Q: What does GGA-PBE give for PbSi3C2Ge2 (Cmm2) (-1% uniaxial strain along [001])?
A: The electronic density of states near the Fermi level (within about 0.2 eV) is 0.319 states/eV per atom, the E(ε) − E(0) is 0.537 meV per atom and the σ (uniaxial, tension positive) is -0.856 GPa.

Task: estimate the revPBE+D3(BJ) result for Cu2InGaO4 (P2/m, no. 10) (ε_[100] = -3%, uniaxial) (remark: doubtful: the gap is so narrow that the bands may be inverted).
Answer: hole effective mass (harmonic mean over directions) 1.134 m₀

Task: estimate the PBE+D3(BJ) result for W3MoSe8 (Pmm2, no. 25) (+1.5% equibiaxial strain in (010)).
Answer: a-axis length 3.330 Å, b-axis length 12.70 Å, c-axis length 5.767 Å, calculated density 8.710 g/cm³, mean nearest-neighbor separation 2.543 Å and minimum first-shell distance around Mo 2.540 Å

Q: What does GFN1-xTB (tight binding) give for SnSi4C2Ge3 (Cm) (-1% uniaxial strain along [001])?
A: The electronic density of states near the Fermi level (within about 0.2 eV) is 0.165 states/eV per atom, the E(ε) − E(0) is 0.996 meV per atom and the σ (uniaxial, tension positive) is -1.833 GPa.

Task: estimate the DFT-LDA result for In2SbBi (P4mm).
Answer: enthalpy of formation 0.00 eV per atom

Task: estimate the PET-MAD-S 1.6 (machine-learned potential) result for wurtzite ZnS (P63mc) (-2% biaxial strain in the (0001) plane).
Answer: E(ε) − E(0) 7.581 meV per atom and average in-plane stress (σxx + σyy)/2 (tensile > 0) -3.188 GPa

As measured, Se (hexagonal tellurium structure) has a band gap of 1.8 eV (298 K).
Q: What does PBE+D2 give for Se (Pm-3m)?
A: The computed band gap is 0.00 eV.

Task: estimate the rev-vdW-DF2 result for SnGeO2 (P4mm, no. 99).
Answer: hole effective mass (harmonic mean over directions) 1.060 m₀